Relaxed structures from a DFT study of a Si vacancy near the interface of Si3N4 on Si(111)

They can include metastable forms and reference structures, such as a clean host or a free molecule. Learned potentials proposed many of the starting structures, and made any amorphous part.

A periodic cell (H25N83Si171, charge +2), relaxed in HSE06:
279
Lattice="11.5491 0 0 0 13.3358 0 -0.9832 0.6514 26.3475" pbc="T T T"
Si 1.604 3.398 0.489
Si 7.422 6.503 0.452
Si 11.129 6.686 0.476
Si 3.604 6.934 0.581
Si 11.22 0.321 0.726
Si 5.276 3.608 0.692
Si 1.778 10.185 0.667
Si 5.69 10.218 0.716
Si 3.487 0.197 0.76
Si 9.318 10.246 0.934
Si 9.353 3.385 0.985
Si 7.483 0.199 1.151
Si 1.633 5.698 1.196
Si 11.311 9.006 1.272
Si 7.473 8.859 1.391
Si 5.436 5.765 1.533
Si 3.685 9.119 1.472
Si 1.573 12.406 1.493
Si 3.483 2.394 1.562
Si 7.263 2.494 1.611
Si 9.314 5.66 1.6
Si 5.462 12.418 1.555
Si 11.33 2.418 1.72
Si 9.428 12.437 1.803
Si 1.672 5.718 3.688
Si 11.327 9.041 3.729
Si 7.45 9.008 3.795
Si 3.641 9.1 3.844
Si 3.562 2.415 3.916
Si 5.515 5.77 3.906
Si 1.638 12.426 3.874
Si 5.487 12.44 3.902
Si 7.39 2.447 3.959
Si 11.315 2.407 4.037
Si 9.344 5.725 3.954
Si 9.431 12.421 4.089
Si 1.698 7.941 4.548
Si 9.398 7.974 4.619
Si 7.427 11.277 4.607
Si 5.486 1.317 4.73
Si 3.57 4.642 4.651
Si 11.321 4.652 4.677
Si 5.527 7.984 4.685
Si 11.338 11.241 4.698
Si 3.577 11.325 4.663
Si 1.682 1.284 4.762
Si 9.338 1.334 4.765
Si 7.406 4.64 4.767
Si 1.707 7.96 6.944
Si 3.597 4.63 7.049
Si 5.523 7.998 7.04
Si 9.382 7.978 6.982
Si -0.219 11.312 7.045
Si 7.426 11.317 6.987
Si 3.605 11.365 7.03
Si 1.698 1.312 7.116
Si 5.521 1.33 7.092
Si 9.357 1.32 7.121
Si -0.242 4.643 7.053
Si 7.426 4.631 7.135
Si 1.709 10.198 7.744
Si 9.364 10.211 7.722
Si 3.613 6.847 7.805
Si -0.23 6.875 7.753
Si 7.444 6.88 7.8
Si 5.51 10.232 7.818
Si -0.24 0.219 7.874
Si 3.627 0.24 7.928
Si 1.674 3.539 7.888
Si 9.377 3.529 7.91
Si 7.421 13.528 7.885
Si 5.497 3.52 7.965
Si 9.372 10.227 10.047
Si -0.237 6.886 10.093
Si 7.439 6.884 10.144
Si 1.719 10.233 10.069
Si 3.639 6.826 10.171
Si 5.514 10.238 10.184
Si -0.209 0.267 10.256
Si 3.649 0.29 10.316
Si 9.376 3.514 10.297
Si 1.67 3.566 10.277
Si 7.438 13.534 10.283
Si 5.527 3.514 10.4
Si -0.228 9.134 10.726
Si 3.582 9.061 10.847
Si 9.373 5.787 10.878
Si 7.466 9.114 10.857
Si 1.74 12.448 10.933
Si 9.411 12.414 10.89
Si 1.665 5.818 10.971
Si 5.576 5.768 11.088
Si 5.51 12.421 11.133
Si 7.479 2.384 11.214
Si -0.231 2.488 11.193
Si 3.538 2.505 11.276
Si -0.198 9.157 13.012
N 3.33 2.676 13.095
Si 9.381 5.867 13.194
Si 3.508 9.061 13.159
Si 7.414 9.064 13.175
Si 9.458 12.352 13.205
Si 1.756 5.827 13.338
Si 1.836 12.603 13.275
Si 5.59 5.663 13.507
Si 5.454 12.293 13.565
Si 7.621 2.366 13.684
Si -0.12 2.602 13.667
Si 3.582 4.329 13.816
Si 9.43 8.117 13.894
Si -0.076 11.354 13.912
Si 2.09 1.633 13.995
Si 5.43 8.056 14.027
Si 7.536 11.243 14.046
Si 1.572 8.077 14.097
Si -0.252 5.064 14.232
Si 3.437 11.127 14.212
Si 9.685 1.035 14.34
Si 7.662 4.704 14.346
Si 5.762 1.069 14.548
H 7.694 11.062 15.52
N 3.297 3.904 15.556
H 2.288 4.064 15.644
N 9.716 8.241 15.613
N 5.413 8.688 15.634
N 0.197 11.217 15.641
N 1.071 8.419 15.818
N 3.034 10.453 15.831
N -0.53 5.865 15.858
N 9.913 13.554 15.897
N 4.809 1.197 16.027
N 8.076 4.858 16.047
H 9.406 9.122 16.009
Si 3.297 2.059 16.123
H 6.188 8.379 16.215
Si -0.401 7.623 16.34
Si 1.361 10.099 16.342
H 8.029 1.985 16.531
N 7.059 2.263 16.614
H -0.389 3.128 16.62
Si 4.332 9.566 16.64
Si 9.707 5.021 16.673
Si -0.491 12.387 16.7
N 10.209 3.37 16.855
Si 7.069 3.933 17.184
Si 3.919 4.304 17.234
N 7.083 13.009 17.243
Si 8.838 13.264 17.225
N 5.523 4.457 17.311
Si 5.98 1.15 17.385
H 3.224 7.645 17.49
H 8.225 7.873 17.539
H 1.931 5.538 17.633
H 3.532 12.354 17.577
N 3.158 2.74 17.715
N 5.247 10.56 17.688
N 9.752 11.871 17.704
N 0.75 13.068 17.709
N 3.668 8.504 17.789
N 2.864 5.431 18.008
N 0.994 10.409 18.03
Si 6.635 11.498 18.042
H 0.515 0.638 18.095
N 10.866 8.143 18.063
N 9.58 5.799 18.194
Si 9.627 2.716 18.322
N 9.332 1.043 18.418
Si 9.297 7.431 18.425
N 7.873 10.357 18.531
N 3.25 12.131 18.523
N 8.113 3.594 18.588
Si 1.586 11.929 18.723
N 5.093 1.42 18.957
H 10.022 5.343 18.983
Si 0.102 9.335 19.055
H 0.13 3.492 19.2
Si 4.481 11.141 19.202
Si 9.266 11.192 19.171
Si 4.441 8.365 19.3
Si 3.684 2.505 19.356
N 6.133 8.103 19.356
H 7.285 1.04 19.499
N -0.638 2.891 19.461
N 5.907 12.079 19.467
Si 3.034 5.552 19.721
Si 7.349 9.242 19.674
Si 8.646 0.655 19.942
H 1.689 1.445 19.949
N 8.475 7.767 20.002
N 10.356 10.132 20.024
Si 7.755 4.168 20.143
N 3.689 7.093 20.105
N 4.029 4.119 20.163
N 6.559 5.404 20.224
Si 5.564 13.588 20.152
N 4.143 9.793 20.27
N 8.592 12.319 20.316
N 2.407 1.969 20.439
N 1.201 8.992 20.355
N 1.509 11.954 20.448
N 1.512 6.096 20.526
Si 6.819 6.998 20.461
Si 2.207 7.671 20.832
H 9.063 7.877 20.835
N 9.244 4.522 20.912
Si 10.337 3.149 21.047
N 9.118 1.817 21.131
N 6.736 3.233 21.192
Si 5.465 4.395 21.173
N 7.201 9.921 21.208
N 4.365 12.925 21.235
Si 1.364 10.472 21.382
N 6.538 0.666 21.542
Si 2.766 12.493 21.62
Si 7.743 11.524 21.718
N 0.327 3.908 21.776
Si 10.218 10.079 21.802
Si 0.649 5.568 21.903
Si 7.571 1.968 21.963
Si 3.771 9.632 22.04
N 6.521 7.339 22.129
Si 2.056 1.973 22.184
N 2.746 10.922 22.338
N 2.737 8.239 22.373
Si 9.402 5.038 22.506
N 10.693 6.192 22.525
Si 6.604 8.962 22.545
N 0.154 10.419 22.528
N 9.124 11.151 22.6
Si 5.479 13.13 22.552
N 2.419 13.689 22.731
N 5.16 4.975 22.824
N 9.606 8.683 22.761
N 6.529 11.89 22.987
H 2.594 5.48 23.091
N 5.084 9.544 23.063
N 0.592 1.922 23.179
N 3.314 2.702 23.218
N 9.928 3.575 23.336
N 8.039 5.498 23.316
N 1.678 5.883 23.271
Si 6.439 6.095 23.378
Si 0.085 3.524 23.481
N 7.785 1.904 23.654
Si 10.475 7.463 23.662
Si 1.968 7.534 23.78
Si 8.905 9.911 23.796
Si 3.282 1.086 24.006
Si 4.374 3.855 23.984
N 4.946 13.907 23.984
N 0.42 8.194 24.132
N 7.285 9.531 24.073
Si 5.946 10.654 24.066
Si 0.188 9.93 24.191
Si 6.334 1.525 24.553
Si 9.111 2.66 24.569
Si 0.576 1.716 24.891
N 5.575 2.982 24.858
N 10.167 10.149 24.913
Si 8.341 5.699 25
H 3.89 7.972 24.977
H 2.028 11.164 24.982
N 6.717 6.441 25.143
N 9.67 6.869 25.137
N 0.605 3.498 25.151
H 6.247 3.654 25.222
N 2.949 7.655 25.181
H 4.945 12.255 25.211
N 10.341 1.472 25.341
H 3.37 5.578 25.312
N 1.127 10.816 25.28
H 10.128 11.072 25.327
N 2.156 1.005 25.367
N 3.875 4.703 25.376
N 5.066 11.255 25.375
N 8.552 4.033 25.579
H 7.649 13.335 25.608
H 8.149 11.283 25.841
N 7.047 0.771 25.86

A periodic cell (H25N83Si171, charge +2), relaxed in HSE06:
279
Lattice="11.5491 0 0 0 13.3358 0 -0.9832 0.6514 26.3475" pbc="T T T"
Si 1.608 3.401 0.49
Si 7.429 6.505 0.454
Si 11.135 6.688 0.474
Si 3.608 6.934 0.575
Si 11.226 0.323 0.726
Si 5.279 3.609 0.698
Si 1.782 10.186 0.665
Si 5.692 10.218 0.719
Si 3.491 0.198 0.766
Si 9.321 10.246 0.933
Si 9.354 3.388 0.989
Si 7.489 0.2 1.152
Si 1.638 5.698 1.194
Si 11.314 9.007 1.266
Si 7.476 8.859 1.392
Si 5.439 5.768 1.532
Si 3.687 9.117 1.469
Si 1.575 12.406 1.492
Si 3.484 2.395 1.566
Si 7.264 2.494 1.61
Si 9.318 5.664 1.6
Si 5.467 12.418 1.554
Si 11.331 2.42 1.72
Si 9.434 12.436 1.802
Si 1.668 5.713 3.682
Si 11.323 9.037 3.723
Si 7.447 9.004 3.796
Si 3.636 9.094 3.839
Si 3.558 2.413 3.917
Si 5.51 5.769 3.903
Si 1.633 12.422 3.871
Si 5.485 12.437 3.9
Si 7.385 2.444 3.956
Si 11.31 2.404 4.035
Si 9.339 5.725 3.951
Si 9.427 12.416 4.087
Si 1.693 7.933 4.54
Si 3.566 4.64 4.647
Si 9.395 7.971 4.62
Si 7.422 11.274 4.606
Si 5.482 1.314 4.725
Si 11.314 4.65 4.669
Si 5.522 7.981 4.685
Si 11.333 11.235 4.692
Si 3.573 11.319 4.655
Si 1.676 1.28 4.758
Si 9.332 1.331 4.758
Si 7.401 4.638 4.76
Si 1.695 7.944 6.933
Si -0.258 4.64 7.043
Si 3.588 4.626 7.043
Si 5.512 7.992 7.04
Si 9.375 7.97 6.982
Si -0.231 11.302 7.036
Si 7.415 11.31 6.984
Si 3.595 11.355 7.02
Si 1.686 1.307 7.11
Si 5.512 1.324 7.085
Si 9.343 1.314 7.112
Si 7.413 4.628 7.126
Si 1.698 10.181 7.722
Si 9.353 10.203 7.718
Si 3.6 6.84 7.805
Si -0.239 6.866 7.758
Si 7.433 6.874 7.796
Si 5.499 10.226 7.816
Si -0.255 0.21 7.856
Si 3.617 0.23 7.91
Si 1.657 3.538 7.869
Si 9.36 3.524 7.898
Si 7.41 13.521 7.879
Si 5.487 3.513 7.956
Si 1.704 10.199 10.041
Si 9.357 10.213 10.043
Si -0.245 6.869 10.102
Si 7.422 6.874 10.138
Si 3.624 6.811 10.172
Si 5.498 10.23 10.181
Si -0.233 13.585 10.233
Si 3.634 0.278 10.294
Si 9.345 3.512 10.284
Si 1.65 3.572 10.251
Si 7.421 13.525 10.277
Si 5.524 3.512 10.389
Si -0.245 9.119 10.722
Si 3.568 9.049 10.843
Si 9.355 5.782 10.882
Si 7.45 9.104 10.854
Si 1.72 12.417 10.868
Si 9.391 12.399 10.886
Si 1.656 5.809 11.001
Si 5.561 5.762 11.09
Si 5.493 12.415 11.13
Si 7.461 2.369 11.22
Si -0.254 2.477 11.152
Si 3.52 2.505 11.221
N 3.235 2.654 13.041
Si -0.218 9.132 13.008
Si 9.337 5.865 13.198
Si 7.386 9.049 13.17
Si 3.485 9.053 13.154
Si 9.429 12.336 13.201
Si 1.797 12.54 13.2
Si 1.75 5.797 13.38
Si 5.53 5.633 13.501
Si 1.915 1.633 13.639
Si -0.233 2.648 13.631
Si 5.441 12.29 13.564
Si 7.589 2.361 13.7
Si 3.529 4.262 13.916
Si 9.402 8.114 13.897
Si -0.11 11.329 13.906
Si 5.404 8.035 14.02
Si 7.511 11.224 14.044
Si 1.555 8.062 14.101
Si -0.285 5.1 14.233
Si 3.429 11.125 14.205
Si 9.649 1.018 14.336
Si 7.618 4.706 14.357
Si 5.774 1.03 14.601
H 2.304 1.449 15.383
H 7.675 11.054 15.518
N 3.49 3.753 15.555
N 9.701 8.259 15.611
N 5.398 8.677 15.625
N 0.198 11.223 15.629
N 1.058 8.426 15.815
N 3.03 10.457 15.824
N -0.567 5.885 15.851
N 9.916 13.555 15.891
H 9.387 9.14 16.005
N 4.801 1.105 16.073
N 8.049 4.861 16.052
Si 3.448 2.17 16.229
H 6.164 8.349 16.207
Si -0.417 7.636 16.34
Si 1.359 10.102 16.337
H 7.987 2.019 16.541
N 7.014 2.284 16.638
H -0.377 3.187 16.641
Si 4.332 9.568 16.635
Si 9.678 5.034 16.671
Si -0.483 12.39 16.697
N 10.202 3.386 16.838
Si 7.037 3.963 17.215
Si 3.926 4.346 17.182
Si 8.851 13.271 17.23
N 7.101 13.011 17.251
Si 5.988 1.132 17.424
N 5.526 4.546 17.413
H 3.224 7.65 17.497
H 8.22 7.892 17.547
H 1.909 5.465 17.634
H 3.544 12.384 17.584
N 5.256 10.563 17.679
N 9.763 11.877 17.705
N 0.76 13.07 17.701
N 3.207 2.774 17.787
N 3.67 8.512 17.788
N 2.86 5.455 17.982
N 0.994 10.417 18.025
Si 6.644 11.497 18.043
H 0.549 0.654 18.067
N 10.861 8.154 18.062
N 9.564 5.812 18.194
Si 9.627 2.731 18.31
N 9.341 1.055 18.413
Si 9.292 7.444 18.429
N 7.883 10.362 18.534
N 3.258 12.135 18.522
N 8.115 3.601 18.593
Si 1.594 11.935 18.721
N 5.117 1.424 18.993
H 9.995 5.347 18.984
Si 0.107 9.34 19.054
H 0.137 3.511 19.178
Si 4.487 11.142 19.195
Si 9.276 11.199 19.173
Si 4.449 8.371 19.296
Si 3.727 2.536 19.403
N -0.631 2.91 19.44
N 6.142 8.112 19.36
H 7.302 1.052 19.51
N 5.912 12.079 19.465
Si 3.047 5.559 19.7
Si 7.357 9.251 19.681
Si 8.663 0.664 19.942
H 1.73 1.455 19.957
N 8.481 7.778 20.009
N 10.364 10.139 20.026
N 3.698 7.098 20.098
N 4.041 4.14 20.199
Si 7.76 4.17 20.151
N 6.576 5.412 20.25
Si 5.577 13.58 20.171
N 4.15 9.798 20.268
N 8.605 12.328 20.316
N 1.209 8.997 20.351
N 1.522 11.959 20.448
N 2.439 1.977 20.464
N 1.521 6.1 20.515
Si 6.827 7.008 20.469
Si 2.215 7.672 20.823
H 9.072 7.885 20.84
N 9.252 4.525 20.914
Si 10.352 3.161 21.027
N 9.137 1.826 21.131
N 6.741 3.234 21.201
Si 5.476 4.41 21.192
N 7.209 9.934 21.212
N 4.381 12.923 21.255
Si 1.371 10.475 21.379
N 6.563 0.657 21.553
Si 2.779 12.494 21.629
Si 7.754 11.537 21.724
N 0.325 3.914 21.77
Si 10.226 10.086 21.803
Si 0.656 5.572 21.891
Si 7.587 1.972 21.967
Si 3.779 9.633 22.038
N 6.528 7.349 22.136
Si 2.076 1.971 22.197
N 2.751 10.92 22.339
N 2.746 8.238 22.367
Si 9.413 5.041 22.508
N 10.701 6.2 22.517
Si 6.612 8.972 22.548
N 0.163 10.423 22.527
N 9.134 11.159 22.604
Si 5.496 13.133 22.568
N 2.433 13.687 22.746
N 5.173 4.984 22.842
N 9.613 8.69 22.762
N 6.544 11.893 23.003
H 2.6 5.479 23.083
N 5.091 9.552 23.064
N 0.608 1.932 23.182
N 3.331 2.702 23.231
N 8.049 5.506 23.317
N 1.683 5.882 23.263
N 9.94 3.592 23.355
Si 6.45 6.105 23.383
Si 0.095 3.533 23.48
N 7.8 1.911 23.658
Si 10.483 7.467 23.658
Si 1.975 7.534 23.773
Si 8.912 9.916 23.798
Si 3.297 1.087 24.018
Si 4.388 3.859 23.994
N 4.962 13.914 23.997
N 0.428 8.197 24.128
N 7.293 9.533 24.078
Si 5.954 10.656 24.073
Si 0.197 9.933 24.189
Si 6.351 1.534 24.56
Si 9.123 2.67 24.575
Si 0.589 1.725 24.893
N 5.592 2.991 24.869
N 10.177 10.154 24.914
Si 8.351 5.703 25.001
H 3.897 7.965 24.973
H 2.035 11.169 24.983
N 6.728 6.448 25.148
N 9.68 6.872 25.135
N 0.617 3.504 25.153
H 6.267 3.664 25.225
N 2.954 7.651 25.176
H 4.958 12.258 25.219
N 10.353 1.479 25.344
H 3.369 5.575 25.317
N 1.135 10.819 25.279
H 10.139 11.079 25.324
N 2.165 1.009 25.374
N 3.878 4.702 25.384
N 5.071 11.257 25.381
N 8.554 4.038 25.585
H 7.661 13.339 25.61
H 8.151 11.282 25.841
N 7.064 0.779 25.865

A periodic cell (H25N83Si171, charge +1, net moment 1 μB), relaxed in HSE06:
279
Lattice="11.5491 0 0 0 13.3358 0 -0.9832 0.6514 26.3475" pbc="T T T"
Si 1.61 3.399 0.493
Si 7.429 6.506 0.455
Si 11.136 6.689 0.477
Si 3.609 6.933 0.576
Si 11.229 0.324 0.729
Si 5.279 3.607 0.699
Si 1.784 10.187 0.666
Si 5.694 10.219 0.718
Si 3.494 0.198 0.767
Si 9.322 10.246 0.936
Si 9.351 3.39 0.997
Si 7.491 0.2 1.153
Si 1.638 5.697 1.198
Si 11.315 9.006 1.271
Si 7.476 8.86 1.396
Si 5.44 5.766 1.533
Si 3.687 9.116 1.471
Si 1.578 12.406 1.496
Si 3.485 2.394 1.571
Si 7.263 2.492 1.616
Si 9.317 5.666 1.604
Si 5.468 12.418 1.557
Si 11.331 2.42 1.725
Si 9.435 12.436 1.805
Si 1.666 5.71 3.687
Si 11.321 9.035 3.728
Si 7.444 9.003 3.8
Si 3.634 9.092 3.842
Si 3.555 2.409 3.922
Si 5.508 5.765 3.904
Si 1.632 12.419 3.875
Si 5.483 12.435 3.904
Si 7.381 2.44 3.961
Si 11.306 2.402 4.04
Si 9.334 5.724 3.955
Si 9.425 12.414 4.089
Si 1.69 7.93 4.546
Si 9.392 7.969 4.626
Si 7.42 11.272 4.612
Si 5.478 1.31 4.734
Si 3.563 4.636 4.652
Si 11.307 4.649 4.672
Si 5.519 7.976 4.687
Si 11.331 11.233 4.698
Si 3.571 11.317 4.662
Si 1.673 1.277 4.764
Si 9.328 1.327 4.765
Si 7.397 4.635 4.765
Si 1.69 7.94 6.939
Si 3.583 4.619 7.047
Si 11.278 4.636 7.044
Si 5.508 7.984 7.04
Si 9.369 7.968 6.988
Si -0.236 11.298 7.042
Si 7.41 11.308 6.991
Si 3.591 11.352 7.028
Si 1.68 1.302 7.116
Si 5.507 1.318 7.094
Si 9.335 1.308 7.119
Si 7.406 4.621 7.13
Si 1.693 10.177 7.73
Si 9.347 10.2 7.726
Si 3.595 6.834 7.808
Si -0.245 6.861 7.764
Si 7.429 6.867 7.801
Si 5.495 10.217 7.818
Si -0.262 0.206 7.865
Si 3.611 0.228 7.925
Si 1.644 3.537 7.864
Si 9.351 3.517 7.909
Si 7.403 13.516 7.896
Si 5.481 3.507 7.968
Si 1.699 10.197 10.049
Si -0.254 6.863 10.109
Si 7.419 6.866 10.142
Si 9.349 10.212 10.051
Si 1.631 3.57 10.238
Si 3.617 6.804 10.174
Si 5.494 10.222 10.179
Si -0.244 13.579 10.242
Si 3.63 0.276 10.31
Si 9.327 3.496 10.296
Si 7.403 13.518 10.294
Si 5.52 3.501 10.403
Si -0.252 9.115 10.727
Si 3.564 9.04 10.844
Si 9.349 5.768 10.887
Si 7.445 9.095 10.857
Si 1.713 12.416 10.876
Si 9.378 12.396 10.9
Si 1.65 5.802 11.002
Si 5.555 5.755 11.092
Si 5.479 12.393 11.149
Si -0.264 2.473 11.158
Si 3.497 2.519 11.215
Si 7.45 2.357 11.261
N 3.139 2.725 12.995
Si -0.229 9.129 13.013
Si 9.328 5.83 13.206
Si 3.481 9.046 13.155
Si 7.396 9.024 13.173
Si 9.416 12.332 13.218
Si 1.799 12.544 13.206
Si 1.742 5.801 13.384
Si 5.526 5.622 13.502
Si 1.907 1.645 13.642
Si -0.244 2.628 13.637
Si 5.468 12.268 13.568
Si 7.533 2.295 13.757
Si 3.516 4.27 13.91
Si 9.4 8.077 13.89
Si -0.114 11.332 13.902
Si 5.404 8.024 14.014
Si 7.5 11.188 14.041
Si 1.548 8.061 14.093
Si -0.285 5.077 14.227
Si 3.444 11.123 14.189
Si 9.617 1.032 14.337
Si 5.551 1.085 14.435
Si 7.607 4.658 14.353
H 2.305 1.476 15.361
H 7.677 11.013 15.515
N 3.502 3.757 15.551
N 9.697 8.246 15.607
N 5.397 8.671 15.62
N 0.197 11.22 15.628
N -0.567 5.88 15.843
N 1.057 8.426 15.811
N 3.034 10.455 15.817
N 9.919 13.557 15.891
N 8.039 4.861 16.05
H 9.393 9.139 15.98
N 4.78 1.069 16.082
Si 3.47 2.167 16.225
H 6.163 8.342 16.201
Si -0.416 7.63 16.332
Si 1.363 10.103 16.329
H 7.943 2.03 16.432
H -0.381 3.196 16.634
Si 4.337 9.572 16.628
N 7.004 2.313 16.679
Si 9.668 5.038 16.656
Si -0.484 12.396 16.688
N 10.198 3.394 16.832
Si 7.034 3.97 17.231
Si 3.932 4.351 17.179
Si 8.853 13.28 17.228
N 7.114 13.011 17.264
Si 5.984 1.12 17.375
N 5.526 4.571 17.44
H 3.23 7.652 17.494
H 8.214 7.91 17.547
H 1.907 5.457 17.639
H 3.558 12.415 17.594
N 5.264 10.562 17.678
N 9.771 11.887 17.71
N 0.768 13.068 17.693
N 3.21 2.784 17.784
N 3.676 8.515 17.786
H 0.57 0.659 18.048
N 2.86 5.461 17.981
N 1.004 10.416 18.023
Si 6.651 11.505 18.041
N 10.863 8.159 18.058
N 9.561 5.825 18.177
Si 9.62 2.739 18.3
N 9.349 1.063 18.416
Si 9.291 7.455 18.417
N 7.89 10.368 18.538
N 3.264 12.137 18.523
N 8.128 3.626 18.608
Si 1.6 11.937 18.713
N 5.124 1.424 18.988
H 10.013 5.365 18.958
Si 0.111 9.344 19.048
H 0.138 3.526 19.157
Si 4.494 11.142 19.187
Si 9.282 11.207 19.172
Si 4.453 8.373 19.292
Si 3.742 2.533 19.392
N -0.627 2.925 19.425
N 6.146 8.117 19.364
H 7.31 1.065 19.522
N 5.917 12.077 19.471
Si 3.055 5.559 19.696
Si 7.362 9.257 19.68
Si 8.671 0.673 19.94
H 1.717 1.496 19.947
N 8.485 7.782 20.007
N 10.37 10.144 20.027
N 3.702 7.1 20.097
N 4.046 4.142 20.204
Si 7.768 4.18 20.159
Si 5.585 13.587 20.163
N 6.582 5.419 20.262
N 4.152 9.8 20.266
N 8.614 12.335 20.32
N 1.211 8.999 20.351
N 1.526 11.961 20.444
N 2.446 1.98 20.463
N 1.525 6.101 20.517
Si 6.834 7.014 20.47
Si 2.219 7.674 20.821
H 9.082 7.888 20.834
N 9.26 4.533 20.925
Si 10.359 3.171 21.009
N 9.15 1.834 21.134
N 6.751 3.242 21.212
Si 5.48 4.412 21.193
N 7.215 9.938 21.215
N 4.387 12.935 21.256
Si 1.375 10.48 21.374
N 6.571 0.662 21.555
Si 2.785 12.498 21.622
Si 7.758 11.545 21.721
N 0.322 3.917 21.773
Si 10.23 10.091 21.801
Si 0.659 5.575 21.891
Si 7.597 1.976 21.967
Si 3.783 9.637 22.033
N 6.534 7.355 22.139
Si 2.084 1.969 22.193
N 2.755 10.924 22.336
N 2.751 8.241 22.367
Si 9.422 5.042 22.518
N 10.707 6.204 22.523
Si 6.616 8.978 22.547
N 0.167 10.427 22.526
N 9.138 11.163 22.604
Si 5.501 13.139 22.565
N 2.437 13.685 22.748
N 5.177 4.988 22.845
N 9.618 8.695 22.764
N 6.548 11.898 23.003
H 2.606 5.485 23.079
N 5.094 9.556 23.063
N 0.616 1.935 23.183
N 3.337 2.702 23.232
N 8.054 5.509 23.322
N 1.688 5.883 23.264
N 9.947 3.607 23.381
Si 6.455 6.109 23.383
Si 0.099 3.534 23.481
N 7.808 1.914 23.661
Si 10.487 7.471 23.661
Si 1.979 7.537 23.771
Si 8.915 9.921 23.797
Si 3.302 1.087 24.017
Si 4.393 3.86 23.994
N 4.967 13.915 23.999
N 0.433 8.201 24.131
N 7.296 9.539 24.079
Si 5.957 10.661 24.071
Si 0.199 9.937 24.187
Si 6.356 1.537 24.558
Si 9.126 2.675 24.583
Si 0.596 1.727 24.894
N 5.598 2.993 24.869
N 10.18 10.157 24.915
Si 8.353 5.706 25.005
H 3.902 7.96 24.975
H 2.035 11.176 24.983
N 9.683 6.875 25.139
N 0.627 3.504 25.157
H 6.274 3.666 25.223
N 6.73 6.452 25.15
N 2.956 7.652 25.177
H 4.957 12.259 25.218
N 10.358 1.482 25.349
H 3.366 5.569 25.319
N 1.136 10.822 25.28
H 10.143 11.081 25.327
N 2.17 1.008 25.376
N 3.88 4.699 25.386
N 5.073 11.259 25.381
N 8.549 4.041 25.595
H 7.663 13.341 25.612
H 8.153 11.282 25.843
N 7.067 0.781 25.866
